Calculated properties

Q: What does DFT (r2SCAN) give for a Ga atom (neighbours O at 1.85, 1.85, 1.89 and 1.91 Å; nearest metal Ga at 2.99 Å; 4.38 Å from the defect) at an O vacancy (charge +1; the missing O was bonded to 3 Ga; nearest metals Ga at 1.8 Å, Ga at 1.9 Å, Ga at 2.6 Å, Ga at 3.1 Å and Ga at 3.5 Å) in amorphous Ga2O3 (a-Ga2O3) (remark: not checked against measurements; a learned potential made the glass; this method's Ga and In couplings were 30 to 70% too small in two measured radicals; the isotropic part lacks core polarization; this form is never the stable one in HSE06)?
A: The isotropic ⁶⁹Ga hyperfine coupling is 84.2 MHz, the principal ⁶⁹Ga hyperfine value (smallest in size) is 80.4 MHz, the principal ⁶⁹Ga hyperfine value (middle in size) is 80.9 MHz and the principal ⁶⁹Ga hyperfine value (largest in size) is 91.2 MHz.

Q: What does HSE06 on r2SCAN geometries give for a Ga atom (neighbours O at 1.85, 1.85, 1.86, 1.89 and 2.29 Å; nearest metal Ga at 3.00 Å; 3.01 Å from the defect) at interstitial H (charge 0; as H on metal; nearest metals Ga at 2.0 Å, Ga at 2.4 Å, Ga at 2.9 Å, Ga at 3.0 Å and Ga at 3.0 Å) in amorphous Ga-Zn-O with Ga:Zn = 5:1 (remark: a learned potential made the glass; this method's Ga and In couplings were 30 to 70% too small in two measured radicals; the isotropic part lacks core polarization; this form is never the stable one in HSE06)?
A: The isotropic ⁶⁹Ga hyperfine coupling is -14.6 MHz, the principal ⁶⁹Ga hyperfine value (smallest in size) is -13.7 MHz, the principal ⁶⁹Ga hyperfine value (middle in size) is -14.6 MHz and the principal ⁶⁹Ga hyperfine value (largest in size) is -15.5 MHz.

Q: What does DFT (r2SCAN) give for a Ga atom (neighbours O at 1.84, 1.86, 1.96 and 1.99 Å; nearest metal Zn at 2.58 Å; 1.98 Å from the defect) at an O vacancy (charge +1; the missing O was bonded to 1 Ga and 2 Zn; nearest metals Zn at 1.5 Å, Ga at 2.0 Å, Zn at 2.8 Å, Ga at 3.0 Å and Zn at 3.1 Å) in amorphous Ga-Zn-O with Ga:Zn = 2:1 (remark: not checked against measurements; a learned potential made the glass; this method's Ga and In couplings were 30 to 70% too small in two measured radicals; the isotropic part lacks core polarization; this form is never the stable one in HSE06)?
A: The isotropic ⁶⁹Ga hyperfine coupling is 645 MHz, the principal ⁶⁹Ga hyperfine value (smallest in size) is 597 MHz, the principal ⁶⁹Ga hyperfine value (middle in size) is 598 MHz and the principal ⁶⁹Ga hyperfine value (largest in size) is 741 MHz.

Task: estimate the DFT (r2SCAN) result for a Ga atom (neighbours O at 1.84, 1.84 and 1.90 Å; nearest metal Zn at 3.03 Å; 1.73 Å from the defect) with the most spin in its sphere at an O vacancy (charge +1; the missing O was bonded to 1 Ga and 2 Zn; nearest metals Ga at 1.7 Å, Zn at 2.1 Å, Zn at 2.4 Å, Ga at 3.2 Å and Ga at 3.4 Å) in amorphous InGaZnO4 (a-InGaZnO4) (remark: not checked against measurements; a learned potential made the glass; it may ionize in a larger cell; this method's Ga and In couplings were 30 to 70% too small in two measured radicals; the isotropic part lacks core polarization; this form is never the stable one in HSE06).
Answer: isotropic ⁶⁹Ga hyperfine coupling 2032 MHz, principal ⁶⁹Ga hyperfine value (smallest in size) 1970 MHz, principal ⁶⁹Ga hyperfine value (middle in size) 1971 MHz and principal ⁶⁹Ga hyperfine value (largest in size) 2156 MHz